Computed values

compound, case, functional, remark, initial-state O 1s binding-energy shift (relative to its element's mean in the defect-free film) [eV]
low-density amorphous structure of InGaZnO4 at 4.75 grams per cubic centimetre, "O atom (neighbours Ga at 1.85 Å (which has 4 O), In at 2.13 Å (5 O), In at 2.14 Å (5 O)), pristine, quenched model 1", r²SCAN, not checked against measurements; a learned potential made the glass, -0.01